First-principles data

LDA run on Hg2Zn3S4Se(010) surface (space group Imm2), film thickness 4.0 Å finished: E_vac − E_VBM = 5.31 eV
PBE+D3(BJ) run on h-BN-type magnesia, neutral V_O, Mg-rich case, periodic cell with 32 atoms (remark: doubtful: it includes the strain energy of another functional's geometry) finished: formation enthalpy = 1.02 eV
r²SCAN run on α-Ga4GeO8, Pb_Ga (6-fold site), dopant: Pb, 12.5% finished: cell parameter a = 12.56 angstrom, unit-cell parameter b = 3.078 angstrom, unit-cell parameter c = 9.605 angstrom, doped-site bond distance d_avg, averaged over the 6 nearest neighbours = 2.264 angstrom, per-atom volume change ΔV/V_0 = 6.294 %
PBE+D3 run on KC (space group Immm), (100) surface, 4.7 Å film (remark: doubtful: it includes the strain energy of another functional's geometry) finished: γ_surf = 0.37 J/m²